Calculated properties

* Mo native oxide, modeled as a-MoO₃ with 4.1 OH/nm², reaction O-H* + Ru(EtCp)2 → O-Ru(EtCp)* + EtCpH (Ru(EtCp)2 = bis(ethylcyclopentadienyl)ruthenium) at a full inhibitor layer of pyridine (bound by pyridine → C5H4N* + H*; 2.0 per nm²), 1.46 nm² supercell, gas pressure 10 Pa: transition-state theory on HSE06-D3(BJ)//r2SCAN+rVV10 (remark: not checked against measurements; a higher saddle may lie on the way; no saddle was found; one patch of a glass that a learned potential made; the products lie above the transition state; with estimated vibrations) log10 of the reaction probability per surface collision at 250 °C -16.5
* amorphous Al₂O₃ film surface with an areal OH density of 7.2/nm², bis(acetylacetonato)dioxomolybdenum adsorbed on a full inhibitor layer of acetylacetone (enol) (bound by Hacac + OH* → C5H7O2* + H2O; 3.6 per nm²), simulation cell cross-section 1.11 nm²: transition-state theory on rev-vdW-DF2//r2SCAN+rVV10 (remark: not checked against measurements; crowded by its periodic images; one patch of a glass that a learned potential made; the slab has a lower form; with estimated vibrations) Arrhenius E_a for molecular desorption at 250 °C 0.60 eV, decadic logarithm of the molecular desorption rate constant in s⁻¹ at 150 °C 11.4, decadic logarithm of the molecular desorption rate constant in s⁻¹ at 250 °C 12.8
* H/4H-SiC(0001) (one H on every first-layer Si), reaction Ru(PhEt)(Et-chd) → Ru(PhEt)* + Et-chd (Ru(PhEt)(Et-chd) = (1-ethyl-1,4-cyclohexadiene)(ethylbenzene)ruthenium), simulation cell cross-section 0.98 nm²: HSE06-D3(BJ)//r2SCAN+rVV10 (remark: r2SCAN+rVV10 missed its lab check on barriers; a lower path may exist; a structure isn't fully relaxed; crowded by its periodic images; on the hexagonally stacked one of this polytype's two terraces; the saddle may be that of another motion) transition-state energy relative to the adsorbed state 1.72 eV, ΔE‡ relative to the separated reactants 0.79 eV
* bare (100) face of TiN, reaction C5H13O2Si* + H2O → C5H14O3Si + H* at a full inhibitor layer of trimethoxy(propyl)silane (bound by Si(nPr)(OMe)3 → SiC5H13O2* + CH3O*; 1.7 per nm²), 1.78 nm² supercell, gas pressure 10 Pa: transition-state theory on rev-vdW-DF2//r2SCAN+rVV10 (remark: r2SCAN+rVV10 missed its lab check on layers' densities and losses; its electronic state is in doubt; other bonds change too) log10 of the net rate per site in s⁻¹ at 150 °C, for this reaction in the absence of competing ones -11.5, log10 of the net rate per site in s⁻¹ at 250 °C, for this reaction in the absence of competing ones -9.1, log10 of the net rate per site in s⁻¹ at 350 °C, for this reaction in the absence of competing ones -7.5, log10 of the net rate per site in s⁻¹ at 450 °C, for this reaction in the absence of competing ones -6.4
* AlN(0001), with NH2 on three in four of the top Al atoms and NH3 on the rest, carrying the product of N-H* + MoO2Br2 → N-MoO2Br* + HBr, reaction MoO2Br* + H2 → MoHOBr(OH)*, 1.00 nm² cell, gas at 10 Pa: transition-state theory on ωB97M-V//r2SCAN+rVV10 (remark: not checked against measurements; the adsorbed and transition states count from slightly different forms of the surface; the polar slab has an unscreened field; the precursor's own reaction is doubtful; the product can fall back, so it assumes a further step that takes 1 s; the reference surface relaxed to a lower form; with estimated vibrations) log10 of the net rate per site in s⁻¹ at 150 °C, for this reaction in the absence of competing ones -17.3, log10 of the net rate per site in s⁻¹ at 250 °C, for this reaction in the absence of competing ones -15.9, log10 of the net rate per site in s⁻¹ at 350 °C, for this reaction in the absence of competing ones -15.0, log10 of the net rate per site in s⁻¹ at 450 °C, for this reaction in the absence of competing ones -14.3
* Cu (100), bare, reaction [C4H9S]* + MoCl5 → Cl* + [C4H9S]MoCl4 at a full inhibitor layer of butanethiol (bound by BuSH → C4H9S* + ½ H2; 5.9 per nm²), 1.01 nm² supercell, gas pressure 10 Pa: transition-state theory on r2SCAN+rVV10 (remark: not checked against measurements; each molecule is taken to wait as the bound ion; includes a rearrangement of the surface; other bonds change too; with estimated vibrations) Arrhenius activation energy for desorption of the gaseous product at 400 °C 1.01 eV, lg(A/s⁻¹), desorption of the gaseous product, T = 400 °C 19.4, decadic logarithm of the rate constant for release of the gaseous product from the surface in s⁻¹ at 400 °C 11.9
* Ru (0001), bare, TiI4 adsorbed on a full inhibitor layer of butanethiol (bound by BuSH → C4H9S* + ½ H2; 5.7 per nm²), 1.57 nm² supercell, gas pressure 10 Pa: transition-state theory on rev-vdW-DF2//r2SCAN+rVV10 (remark: not checked against measurements; with estimated vibrations) log10 of the equilibrium site occupancy (fraction of sites) by the intact molecule at 400 °C, neglecting reactions -9.4
* amorphous HfO₂ film surface with an areal OH density of 6.7/nm², reaction Hf(NO3)4 → Hf(NO3)3* + NO3* at a full inhibitor layer of aniline (bound by aniline + OH* → C6H6N* + H2O; 4.2 per nm²), less one molecule per cell,, simulation cell cross-section 1.19 nm²: r2SCAN+rVV10 (remark: not checked against measurements; one patch of a glass that a learned potential made) reaction energy to the adsorbed products, relative to the separated reactants -0.91 eV
* amorphous SiO₂ film surface with an areal OH density of 4.1/nm², reaction C2H6ClSi* + H2 → C2H7ClSi + H* at a full inhibitor layer of dichlorodimethylsilane (bound by SiMe2Cl2 + H* → SiC2H6Cl* + HCl; 2.8 per nm²), simulation cell cross-section 1.45 nm²: HSE06-D3(BJ)//r2SCAN+rVV10 (remark: r2SCAN+rVV10 missed its lab check on layers' densities and losses; one patch of a glass that a learned potential made; the slab has a lower form) transition-state energy relative to the adsorbed state 2.55 eV, ΔE‡ relative to the separated reactants 2.46 eV, reaction energy to the adsorbed products, relative to the separated reactants 0.89 eV, energy of the separated products relative to the separated reactants 1.34 eV, energy required to desorb the gaseous product 0.45 eV
* bare W(110), MoCl5 adsorbed on a full inhibitor layer of (dimethylamino)dimethyl(3,3,3-trifluoropropyl)silane (bound by SiMe2(C2H4CF3)(NMe2) → SiC6H13NF3* + CH3*; 1.3 per nm²), less one molecule per cell,, 1.48 nm² cell: r2SCAN+rVV10 shortest distance from the molecule's Mo to the surface's W 2.58 Å, height of the precursor Mo atom above the topmost heavy atom of the undisturbed layer -2.8 Å, net molecular charge in the adsorbed state (Bader partitioning) -2.07 e
* Pt (111), bare, reaction MoO2(acac)2 → MoO(acac)2* + O* (MoO2(acac)2 = bis(acetylacetonato)dioxomolybdenum), 1.67 nm² supercell, gas pressure 10 Pa: transition-state theory on r2SCAN+rVV10 (remark: this method missed its lab check on sticking probabilities; a higher saddle may lie on the way; an unconfirmed saddle; its electronic state is in doubt; the product can fall back, so it assumes a further step that takes 1 s; with estimated vibrations) log10 of the net rate per site in s⁻¹ at 150 °C, for this reaction in the absence of competing ones -5.6, log10 of the net rate per site in s⁻¹ at 250 °C, for this reaction in the absence of competing ones -4.1, log10 of the net rate per site in s⁻¹ at 350 °C, for this reaction in the absence of competing ones -3.0, log10 of the net rate per site in s⁻¹ at 450 °C, for this reaction in the absence of competing ones -3.5
* Co (0001), bare, reaction [C2H5O]* + HfCl4 → Cl* + [C2H5O]HfCl3 at a full inhibitor layer of ethanol (bound by EtOH → C2H5O* + ½ H2; 5.4 per nm²), less one molecule per cell,, 1.47 nm² supercell, gas pressure 10 Pa: transition-state theory on r2SCAN+rVV10 (remark: not checked against measurements; from a constrained structure, not a true saddle; other bonds change too; the reference layer relaxed to a lower form; the top may be a constrained point on the way into the layer; with estimated vibrations) log10 of the net rate per site in s⁻¹ at 150 °C, for this reaction in the absence of competing ones -0.3, log10 of the net rate per site in s⁻¹ at 250 °C, for this reaction in the absence of competing ones -0.3, log10 of the net rate per site in s⁻¹ at 350 °C, for this reaction in the absence of competing ones -0.2